## orthorhombic LaNi2Zn3 (Amm2)
r2SCAN results
B0: 102 GPa

## triclinic Cs4Ga4TeSe7 (P1)
r2SCAN results
magnetic moment: 0.0 μ_B/atom

## Ni3Al2Si (P-3m1)
PBEsol results
mean atomic volume: 11 A^3/atom

## rhombohedral ordered Hg0.2Cd0.8S (R3m)
r2SCAN+rVV10 results
E_form: -0.7 eV atom⁻¹

## tetragonal Ir2BeSi (P4/mmm)
r2SCAN results
mean atomic volume: 12 A^3/atom

## orthorhombic Ca2LaCd2Ge2O8(AsO4) (Ibca)
r2SCAN results
B0: 120 GPa

## orthorhombic Mn2Fe7Si3 (Cmcm)
r2SCAN results
mass density: 6.91 g/cm3
formation energy with respect to competing phases: 84 meV per atom
cohesion energy: 4.60 eV atom⁻¹
DOS at EF: 0.50 per eV per atom

## Ge5SiAs4 (C2/m)
r2SCAN results
mass density: 3.77 g/cm3
formation energy with respect to competing phases: 34 meV per atom
cohesion energy: 3.58 eV atom⁻¹

## CaTh3CN3 (Pm-3m), (100) surface
RPBE results
E_ads(H) from RPBE: -0.12 eV

## monoclinic BiMg2ScMo6O24 (P2_1)
r2SCAN results
mean atomic volume: 17 A^3/atom

## Na2ScHf2As3S2 (I4/mmm)
r2SCAN+rVV10 results
rigidity modulus: 45 GPa
tensile modulus: 112 GPa

## hexagonal Fe3Sn
r2SCAN results
rigidity modulus: 51 GPa
tensile modulus: 134 GPa

## tetragonal La2Mn2O3Se2 (I4/mmm)
HSE06 results
E_form: -2.5 eV atom⁻¹

## tetragonal KCo2ThN2 (P4_2/mcm), elements: metals
r2SCAN results
lowest E_f (antisite pair): 0.32 eV

## orthorhombic Ba2CaSnTe4 (Ama2)
HSE06 results
calculated band gap: 1.8 eV

## trigonal Mg9Hg8Br18 (01-11) surface (P-3m1)
r2SCAN results
remark: perhaps lowered by a distortion
surface energy per unit area: 0.1 J/m2

## orthorhombic Pb3Ti2O7 (1 0 0) surface (Cmc2_1), against: water
HSE06, as a correction to r2SCAN+rVV10 results
IP (HSE06): 5.09 eV
electron affinity χ calculated with HSE06: 1.67 eV

## rhombohedral Ti16Ta16CuC15N16 (R3m), spin-restricted
r2SCAN results
mass density: 10.17 g/cm3
cohesion energy: 7.37 eV atom⁻¹
DOS at EF: 0.358 per eV per atom

## monoclinic Ti4Os5Ge (1 0 3) surface (P2_1/m)
r2SCAN results
surface energy per unit area: 2.9 J/m2

## monoclinic CaCe2NdAl3SiO12 (C2/c)
r2SCAN+U results
mean atomic volume: 10 A^3/atom

## trigonal Zr5Cd4PbB8 (P-3m1)
r2SCAN results
mean atomic volume: 15 A^3/atom

## Ti2Ta3Au2 (I4/mmm), (001) surface
r2SCAN results
surface energy per unit area: 1.5 J/m2

## triclinic Ag16Mg7PdSi8Se32 (P1)
HSEsol results
magnetic moment: 0.0 μ_B/atom

## CsCo3Ge4 (R-3m)
r2SCAN+rVV10 results
area-weighted mean surface energy from the Wulff construction: 0.28 J/m2
dominant facet family's share of the equilibrium crystal shape (ECS) area: 80 %
equilibrium morphology flatness: 8.23
particle elongation (Gibbs–Wulff construction): 1

## rhombohedral Al4PS3Cl3 (R-3m)
HSE06 results
calculated band gap: 3.1 eV

## Os2VGe (Fm-3m)
r2SCAN+rVV10 results
mass density: 15.42 g/cm3
formation energy with respect to competing phases: 69 meV per atom
cohesion energy: 6.68 eV atom⁻¹
DOS at EF: 0.53 per eV per atom

## monoclinic Rb3Gd2ScO6 (C2/m)
HSE06 results
calculated band gap: 4.9 eV

## orthorhombic GaTi2VO8 (Cmce)
r2SCAN+rVV10 results
B0: 200 GPa

## trigonal LiScTe2 (0001) surface (P-3m1)
r2SCAN results
surface energy per unit area: 0.4 J/m2

## triclinic K2NaSrCaY3Mn4O16 (P1)
r2SCAN results
mass density: 4.71 g/cm3
formation energy with respect to competing phases: 34 meV per atom
cohesion energy: 5.46 eV atom⁻¹

## rhombohedral Co3NiSi4 (11-23) surface (R3), spin-restricted
r2SCAN results
surface energy per unit area: 1.8 J/m2

## rhombohedral TlAsO3 (R-3)
an optimally tuned hybrid (PBE-based) results
tuned percentage of short-range HF exchange: 48.4 %
spread of the Wannier function used for tuning: 2.46 Å²